With ωB97M-V without VV10//ωB97X-D3(BJ), we obtain for gaseous Si(OH)2(OEt)2 (name: diethoxydihydroxysilane) a dipole moment of 0.35 D. Calculations on gaseous WMe3 (name: trimethyltungsten) with ωB97M-V without VV10//ωB97X-D3(BJ) yield a dipole moment of 0.41 D. With scalar-relativistic r²SCAN, we obtain for the isolated neutral Fe–Tl diatomic system (lowest electronic state found, positive if the Tl end is positive) a dipole moment (0.8 Å apart) of 2.80 D, a dipole moment (0.9 Å apart) of 3.19 D, a dipole moment (1 Å apart) of 0.00 D, a dipole moment (1.1 Å apart) of 0.25 D, a dipole moment (1.2 Å apart) of -0.29 D and a dipole moment (1.3 Å apart) of -1.81 D. Calculations on gaseous WOCl with PBE0-D3(BJ) yield a dipole moment of 1.48 D, a HOMO energy of -6.96 eV, a calculated HOMO-LUMO gap of 3.81 eV, a zero-point energy of 9.2 kJ/mol and a standard entropy at 298 K of 309 J/(mol K). Calculations on the isolated neutral N–Ar diatomic system (lowest electronic state found, positive if the Ar end is positive) with scalar-relativistic r²SCAN yield a dipole moment (2.4 Å apart) of 0.38 D, a dipole moment (2.6 Å apart) of 0.22 D, a dipole moment (2.8 Å apart) of 0.12 D and a dipole moment (3 Å apart) of 0.07 D. With ωB97M-V without VV10//ωB97X-D3(BJ), we obtain for gaseous RuCpCl(CO)2 (name: dicarbonylchloro(cyclopentadienyl)ruthenium) a dipole moment of 5.79 D. Calculations on gaseous Ir(acac)(CO) (acac: acetylacetonate) with ωB97X-D3(BJ) yield a dipole moment of 4.44 D. With PBE0-D3(BJ), we obtain for gaseous WCl6 a dipole moment of 0.00 D, a HOMO energy of -9.13 eV, a calculated HOMO-LUMO gap of 4.00 eV, a zero-point energy of 21.4 kJ/mol and a standard entropy at 298 K of 414 J/(mol K). Calculations on gaseous GaHI2 (name: hydridodiiodogallium) with ωB97M-V without VV10//ωB97X-D3(BJ) yield a dipole moment of 1.04 D. Calculations on gaseous Si(vinyl)F3 with PBE0-D3(BJ) yield a dipole moment of 2.63 D, a HOMO energy of -8.91 eV, a calculated HOMO-LUMO gap of 7.67 eV, a zero-point energy of 137.4 kJ/mol, a standard entropy at 298 K of 342 J/(mol K) and a harmonic wavenumber of the strongest infrared band of 968 cm-1. Calculations on gaseous MoO(OSiH2OSiH2OH)(OH)Br2 with ωB97X-D3(BJ) yield a dipole moment of 4.05 D. Calculations on gaseous Rh(EtCp)(cod) (name: (1,5-cyclooctadiene)(ethylcyclopentadienyl)rhodium) with ωB97M-V without VV10//ωB97X-D3(BJ) yield a dipole moment of 0.40 D.